β-silicon nitride in P6_3/m, O at the N position complexed with C at the Si position (O(N)–C(Si)), charge 0, spin 1/2, on the N site with 3 Si at a mean 1.73 Å, about Cs symmetry, nucleus: N with 1 C at 1.44 Å and 2 Si at 1.77 Å, 1.44 Å from the atom with the most spin / r2SCAN on HSE06 geometries (remark: the sign means little, as η is near 1) / ¹⁴N nuclear quadrupole coupling constant -3.01 MHz
monoclinic gallium oxide, O vacancy defect complexed with N at the O position (v(O)–N(O)), charge +2, spin 1/2, on the O site with 4 Ga at a mean 2.01 Å and the O site with 3 Ga at a mean 1.87 Å, about C1 symmetry, nucleus: N with 3 Ga at 1.89 to 1.93 Å, part of the defect and with the most spin / r2SCAN on HSE06 geometries / ¹⁴N nuclear quadrupole coupling constant 3.80 MHz / net unpaired spin inside the atomic Voronoi polyhedron 0.862 electrons
α-gallium nitride, F interstitial complexed with P at the N position (F(i)–P(N)), charge 0, spin 1/2, about Cs symmetry, nucleus: N with 4 Ga at 1.93 to 1.98 Å, 3.19 Å from the atom with the most spin / DD-PBE0 on HSE06 geometries (remark: this charge is never the stable one; the sign means little, as η is near 1) / ¹⁴N nuclear quadrupole coupling constant -0.38 MHz
wurtzite aluminum nitride, Al interstitial (Al(i)), charge +2, spin 1/2, about C3v symmetry, nucleus: N with 4 Al at 1.88 to 1.90 Å, 2.71 Å from the atom with the most spin, mean of 3 alike / r2SCAN on HSE06 geometries (remark: this charge is never the stable one; the sign means little, as η is near 1) / ¹⁴N nuclear quadrupole coupling constant 0.20 MHz
sinoite (disilicon dinitride oxide), Fe at the Si position (Fe(Si)), charge +1, spin 3/2, about C1 symmetry, nucleus: N with 2 Si at 1.75 to 1.76 Å and 1 Fe at 1.79 Å, 1.79 Å from the atom with the most spin / r2SCAN on HSE06 geometries (remark: the ground state is unsure) / ¹⁴N nuclear quadrupole coupling constant 1.58 MHz / net unpaired spin inside the atomic Voronoi polyhedron 0.157 electrons
alpha-quartz SiO2 in P3221, N on O's site next to interstitial H, charge +1, spin 1/2, about C1 symmetry, nucleus: N with 1 H at 1.03 Å and 2 Si at 1.80 to 1.81 Å, part of the defect and with the most spin / r2SCAN on HSE06 geometries / ¹⁴N nuclear quadrupole coupling constant 3.71 MHz / net unpaired spin inside the atomic Voronoi polyhedron 0.785 electrons
theta-alumina in C2/m, N at the O position (N(O)), charge +2, spin 1/2, on the O site with 3 Al at a mean 1.83 Å, about C1 symmetry, nucleus: N with 1 O at 1.38 Å and 2 Al at 1.91 to 2.08 Å, part of the defect and with the most spin / r2SCAN on HSE06 geometries / ¹⁴N nuclear quadrupole coupling constant -6.95 MHz / net unpaired spin inside the atomic Voronoi polyhedron 0.701 electrons
C in Fd-3m, N on C's site next to interstitial H, charge +1, spin 1/2, about C3v symmetry, nucleus: N with 1 H at 1.07 Å and 3 C at 1.49 Å, part of the defect, 2.27 Å from the atom with the most spin / r2SCAN on HSE06 geometries / ¹⁴N nuclear quadrupole coupling constant -2.71 MHz / net unpaired spin inside the atomic Voronoi polyhedron 0.224 electrons
polar orthorhombic hafnium oxide in Pca2_1, O vacancy defect complexed with N at the O position (v(O)–N(O)), charge 0, spin 1/2, on the O site with 3 Hf at a mean 2.10 Å and the O site with 4 Hf at a mean 2.18 Å, about C1 symmetry, nucleus: N with 4 Hf at 2.07 to 2.21 Å, part of the defect, 4.47 Å from the atom with the most spin / r2SCAN on HSE06 geometries (remark: the electron may be partly the host's own; the sign means little, as η is near 1) / ¹⁴N nuclear quadrupole coupling constant -0.77 MHz
c-indium oxide, N at the O position complexed with Ge at the In position (N(O)–Ge(In)), charge +3, spin 1/2, on the In site with 6 O at a mean 2.19 Å, about C1 symmetry, nucleus: N with 1 O at 1.35 Å and 1 Ge at 1.87 Å, part of the defect and with the most spin / PBEsol on HSE06 geometries (remark: the sign means little, as η is near 1) / ¹⁴N nuclear quadrupole coupling constant -3.55 MHz
hexagonal boron nitride, C at the B position (C(B)), at the measured lattice, charge 0, spin 1/2, about C3v symmetry, nucleus: N with 3 B at 1.44 to 1.45 Å, 2.89 Å from the atom with the most spin, mean of 3 alike / r2SCAN on HSE06 geometries / ¹⁴N nuclear quadrupole coupling constant -0.10 MHz / net unpaired spin inside the atomic Voronoi polyhedron 0.011 electrons